When Hg on Mg's site in MgO (Fm-3m) (charge +1, spin 1/2, about D4h symmetry, nucleus: Mg with 6 O at 1.99 to 2.12 Å, 4.28 Å from the atom with the most spin, mean of 2 alike) is calculated with r²SCAN on HSE06 geometries (remark: the isotropic part lacks core polarization), the isotropic ²⁵Mg hyperfine coupling a is 0.46 MHz and the axial ²⁵Mg hyperfine coupling b (A∥ = a + 2b) is 0.02 MHz.